Simulation summary

Compound; Space group; Functional; Result
AgCs2Cl2F2; Cmce; r2SCAN+rVV10; "mean net atomic charge of Cs from Bader analysis 0.88 e; mean net atomic charge of Ag from Bader analysis 1.03 e; mean net atomic charge of Cl from Bader analysis -0.65 e; mean net atomic charge of F from Bader analysis -0.74 e"
CaAgGa; Imm2; r2SCAN; "mean net atomic charge of Ca from Bader analysis 1.39 e; mean net atomic charge of Ag from Bader analysis -0.84 e; mean net atomic charge of Ga from Bader analysis -0.55 e"
Zr9Mo4Rh; P63/mmc; r2SCAN; "mean net atomic charge of Zr from Bader analysis 0.85 e; mean net atomic charge of Mo from Bader analysis -1.30 e; mean net atomic charge of Rh from Bader analysis -2.42 e"
SnInYCl6; P312; r2SCAN+rVV10; "mean net atomic charge of Y from Bader analysis 2.17 e; mean net atomic charge of In from Bader analysis 0.85 e; mean net atomic charge of Sn from Bader analysis 1.36 e; mean net atomic charge of Cl from Bader analysis -0.73 e"
LaBa2TeO6; C2/m; r2SCAN; "mean net atomic charge of Ba from Bader analysis 1.59 e; mean net atomic charge of La from Bader analysis 2.07 e; mean net atomic charge of Te from Bader analysis 2.74 e; mean net atomic charge of O from Bader analysis -1.33 e"
CdRbGeP2; P-1; r2SCAN+rVV10; "mean net atomic charge of Rb from Bader analysis 0.79 e; mean net atomic charge of Cd from Bader analysis 0.52 e; mean net atomic charge of Ge from Bader analysis 0.50 e; mean net atomic charge of P from Bader analysis -0.90 e"
Ga7Li2; Cm; r2SCAN; "mean net atomic charge of Li from Bader analysis 0.88 e; mean net atomic charge of Ga from Bader analysis -0.25 e"
GaIn5Ca2; I4/mmm; r2SCAN; "mean net atomic charge of Ca from Bader analysis 1.29 e; mean net atomic charge of In from Bader analysis -0.41 e; mean net atomic charge of Ga from Bader analysis -0.54 e"
Zn8LaCa3; P3m1; r2SCAN; "mean net atomic charge of Ca from Bader analysis 1.29 e; mean net atomic charge of La from Bader analysis 1.15 e; mean net atomic charge of Zn from Bader analysis -0.63 e"
Ga16Ru7Hf6; Fm-3m; r2SCAN; "mean net atomic charge of Hf from Bader analysis 1.51 e; mean net atomic charge of Ru from Bader analysis -1.12 e; mean net atomic charge of Ga from Bader analysis -0.07 e"
AlInNi6; P4/mmm; r2SCAN; "mean net atomic charge of Ni from Bader analysis -0.43 e; mean net atomic charge of In from Bader analysis 0.55 e; mean net atomic charge of Al from Bader analysis 2.02 e"
Ga5Ag12Sr2; R-3m; r2SCAN; "mean net atomic charge of Sr from Bader analysis 1.43 e; mean net atomic charge of Ag from Bader analysis -0.27 e; mean net atomic charge of Ga from Bader analysis 0.07 e"
Ir2RbF11; Ibam; r2SCAN; "mean net atomic charge of Rb from Bader analysis 0.96 e; mean net atomic charge of Ir from Bader analysis 2.52 e; mean net atomic charge of F from Bader analysis -0.55 e"
Mn2GdGe2; I4/mmm; r2SCAN; "mean net atomic charge of Gd from Bader analysis 1.56 e; mean net atomic charge of Mn from Bader analysis 0.42 e; mean net atomic charge of Ge from Bader analysis -1.20 e"
Sn2Co2Zr; Pmmn; r2SCAN; "mean net atomic charge of Zr from Bader analysis 1.46 e; mean net atomic charge of Co from Bader analysis -0.71 e; mean net atomic charge of Sn from Bader analysis -0.01 e"
CoRh2Pt6; Fmmm; r2SCAN; "mean net atomic charge of Co from Bader analysis 0.73 e; mean net atomic charge of Rh from Bader analysis 0.20 e; mean net atomic charge of Pt from Bader analysis -0.19 e"
Ba3MgZn; Cmcm; r2SCAN; "mean net atomic charge of Ba from Bader analysis 0.81 e; mean net atomic charge of Mg from Bader analysis -1.06 e; mean net atomic charge of Zn from Bader analysis -1.37 e"
Y3Rh2Sn3; Cmcm; r2SCAN; "mean net atomic charge of Y from Bader analysis 1.67 e; mean net atomic charge of Rh from Bader analysis -1.46 e; mean net atomic charge of Sn from Bader analysis -0.70 e"
MgFeSnF6; C2; r2SCAN+U; "mean net atomic charge of Mg from Bader analysis 1.79 e; mean net atomic charge of Fe from Bader analysis 1.59 e; mean net atomic charge of Sn from Bader analysis 1.70 e; mean net atomic charge of F from Bader analysis -0.85 e"
Al4AuYSi2; R-3m; r2SCAN; "mean net atomic charge of Y from Bader analysis 1.66 e; mean net atomic charge of Au from Bader analysis -4.01 e; mean net atomic charge of Al from Bader analysis 1.88 e; mean net atomic charge of Si from Bader analysis -2.59 e"
MnRh6Zn; P4/mmm; r2SCAN; "mean net atomic charge of Mn from Bader analysis 0.92 e; mean net atomic charge of Rh from Bader analysis -0.24 e; mean net atomic charge of Zn from Bader analysis 0.55 e"
AlLi6Sb3; P21/m; r2SCAN; "mean net atomic charge of Li from Bader analysis 0.88 e; mean net atomic charge of Al from Bader analysis 1.55 e; mean net atomic charge of Sb from Bader analysis -2.27 e"
Cr3Mg2LuS8; R-3m; r2SCAN; "mean net atomic charge of Lu from Bader analysis 1.98 e; mean net atomic charge of Mg from Bader analysis 1.68 e; mean net atomic charge of Cr from Bader analysis 1.45 e; mean net atomic charge of S from Bader analysis -1.21 e"
C4H16ClN8NpO6; C2/c; r2SCAN+rVV10; "mean net atomic charge of Np from Bader analysis 2.66 e; mean net atomic charge of C from Bader analysis 2.04 e; mean net atomic charge of O from Bader analysis -1.20 e; mean net atomic charge of N from Bader analysis -1.31 e; mean net atomic charge of H from Bader analysis 0.48 e; mean net atomic charge of Cl from Bader analysis -0.75 e"